Computed values

Task: estimate the TASK result for an N dangling bond (backed by two Si) near the interface of SiO2 on Si3N4 (0.4 Å into the amorphous Si3N4 from interface 1) (remark: one site in one model; the glass itself may hold the carrier; the same calculation in HSE06 missed its lab check).
Answer: E(0/-1) − E$_{V}$, with E$_{V}$ of amorphous Si$_{3}$N$_{4}$ 0.32 eV